Simulation summary

Crystal & Symmetry & Case & Theory & Remark & M$_{tot}$ per cell [μB] & Maximum local spin moment [μB] \\
\hline
WMoSe3Te & P3m1 & neutral Mo-on-Te antisite (next to 3 W), 36-atom cell & SCAN & - & 2 & 1.297 \\
HfZrGe$_2$O$_8$ & I$\bar{4}$m2 & aluminum replacing germanium (site 1 of 2), 1/6 substitution & DFT (PBEsol) & - & 0.971 & 0.094 \\
demicheleite-(I) (bismuth sulfoiodide) & Pnma & neutral bismuth-on-sulfur antisite defect, 24-atom supercell & r²SCAN+rVV10 & - & 1 & 0.250 \\
Y$_2$Sc$_2$In$_3$N$_7$ & Imm2 & carbon replacing nitrogen (site 1 of 7), 7.14% C doping & r²SCAN+rVV10 & doubtful: the moment doesn't fit the electron count, so bands are partly filled on this k-mesh & 0.875 & 0.338 \\